We ran r2SCAN on an O atom (bonded to 2 In and 2 Zn; 2.81 Å from the defect) at an O vacancy (charge +2; the missing O was bonded to 1 In, 1 Ga and 1 Zn; nearest metals Ga at 2.1 Å, In at 2.4 Å, Zn at 2.4 Å, Zn at 2.8 Å and In at 3.2 Å) in low-density a-InGaZnO4 model with ρ = 5.24 g·cm⁻³ (remark: such values missed their lab check; a learned potential made the glass) and found that its quadrupole coupling C_Q of ¹⁷O is 3.08 MHz and its field-gradient asymmetry η is 0.76.
We ran LAK on r2SCAN geometries on an O atom (bonded to 3 Ga; 3.77 Å from the defect) at interstitial H (charge +1; as a hydroxyl; nearest metals Ga at 2.4 Å, Ga at 2.6 Å, Ga at 2.6 Å, Ga at 3.1 Å and Ga at 3.4 Å) in amorphous Ga2O3 (a-Ga2O3) (remark: such values missed their lab check; a learned potential made the glass; includes a lasting rearrangement of the glass) and found that its quadrupole coupling C_Q of ¹⁷O is 5.63 MHz.
When an O atom (bonded to 2 In, 1 Ga and 1 Zn at 1.89 to 2.40 Å) in amorphous oxide with a metal composition of In:Ga:Zn = 4:1:1 (defect-free, quenched sample 3) is calculated with r2SCAN (remark: such values missed their lab check; a learned potential made the glass), the quadrupole coupling C_Q of ¹⁷O is 2.00 MHz and the field-gradient asymmetry η is 0.29.
We ran LAK on r2SCAN geometries on an O atom (bonded to 4 In; 3.86 Å from the defect) at an O vacancy (charge 0; the missing O was bonded to 2 In and 1 Zn; nearest metals In at 1.7 Å, In at 1.9 Å, Zn at 2.1 Å, In at 3.4 Å and In at 3.5 Å) in amorphous oxide with a metal composition of In:Ga:Zn = 10:1:1 (remark: such values missed their lab check; a learned potential made the glass; it may ionize in a larger cell) and found that its quadrupole coupling C_Q of ¹⁷O is 1.83 MHz.
When an O atom (bonded to 1 In, 1 Ga and 1 Zn; 3.05 Å from the defect) at an O vacancy (charge 0; the missing O was bonded to 1 In and 3 Zn; nearest metals In at 1.7 Å, Zn at 2.0 Å, Zn at 2.3 Å, Zn at 2.5 Å and Zn at 3.4 Å) in amorphous In-Ga-Zn oxide (In:Ga:Zn = 3:1:2) is calculated with HSE06 on r2SCAN geometries (remark: such values missed their lab check; a learned potential made the glass; it may ionize in a larger cell), the quadrupole coupling C_Q of ¹⁷O is 5.43 MHz.
We ran LAK on r2SCAN geometries on an O atom (bonded to 3 Ga; 3.21 Å from the defect) at interstitial H (charge -1; as a hydroxyl; nearest metals Ga at 2.3 Å, Ga at 2.4 Å, In at 2.6 Å, Ga at 2.8 Å and Ga at 3.0 Å) in amorphous In-Ga oxide (In:Ga = 1:5) (remark: such values missed their lab check; a learned potential made the glass; metals trap two of the electrons, and in HSE06 such forms are almost never as stable as charge +1) and found that its quadrupole coupling C_Q of ¹⁷O is 4.09 MHz.
When an O atom (bonded to 1 Ga and 3 Zn; 2.79 Å from the defect) at an O vacancy holding two H (charge +2; as one H on metal and a hydroxyl; the missing O was bonded to 1 In, 1 Ga and 2 Zn; nearest metals In at 2.0 Å, Zn at 2.2 Å, Zn at 2.4 Å, Ga at 2.6 Å and Zn at 3.5 Å) in amorphous In-Ga-Zn oxide (In:Ga:Zn = 1:1:2) is calculated with LAK on r2SCAN geometries (remark: such values missed their lab check; a learned potential made the glass; includes a lasting rearrangement of the glass; the sign means little, as η is near 1), the quadrupole coupling C_Q of ¹⁷O is -3.14 MHz.
We ran LAK on r2SCAN geometries on an O atom (bonded to 4 In at 2.10 to 2.25 Å) in amorphous oxide with a metal composition of In:Ga:Zn = 2:1:1 (defect-free, quenched sample 7) (remark: such values missed their lab check; a learned potential made the glass) and found that its quadrupole coupling C_Q of ¹⁷O is -0.98 MHz.